## gaseous Ni(OH)(hfac), name: (hexafluoroacetylacetonato)(hydroxo)nickel
ωB97M-V//ωB97X-D3(BJ) results
remark: not checked against measurements; a ground state's spin is unsure; spin-contaminated
IE_ad: 9.72 eV

## gaseous NbCl3(OSiMe3), name: trichloro(trimethylsiloxo)niobium
ωB97M-V//ωB97X-D3(BJ) results
remark: not checked against measurements
IE_ad: 6.92 eV

## gaseous Ti(CH2tBu)Cl3, name: trichloro(neopentyl)titanium
r2SCAN-D4//ωB97X-D3(BJ) results
remark: not checked against measurements; the ion is at best metastable
IE_ad: 8.73 eV

## gaseous Ag(MeCp), name: (methylcyclopentadienyl)silver
r2SCAN-D4//ωB97X-D3(BJ) results
remark: not checked against measurements
IE_ad: 6.85 eV

## gaseous WO(NEt2)2, name: bis(diethylamido)oxotungsten
ωB97M-V//ωB97X-D3(BJ) results
remark: not checked against measurements
IE_ad: 6.21 eV